1. (Mg, In)-codoped GaN (10^17.8 and 10^20.5 cm⁻³, respectively) grown at 1380 °C with anion share 1 under a hydrogen partial pressure of 10^0 bar and post-annealed at 1100 °C: r2SCAN (remark: hydrogen from H2 or its compound with the anion, whichever gives it the lower chemical potential) Fermi energy at 300 K 0.180 eV, acceptor level EA 0.218 eV